Calculated properties

- ordered In0.25Ga0.75S (P3m1), at the lattice parameters of InGa3Se4: PBE+D3 hole mass (harmonic mean over directions) 0.549 m_e
- B6N5P (R3): DFT-PBE hole mass (harmonic mean over directions) 1.425 m_e
- rock-salt LiCl (Fm-3m), +1.6% biaxial strain in the (110) plane: PBE+D2 (remark: doubtful) hole mass (harmonic mean over directions) 1.142 m_e
- ordered InGa0.5Al0.5O3 (R3): DFT (LDA) hole mass (harmonic mean over directions) 1.683 m_e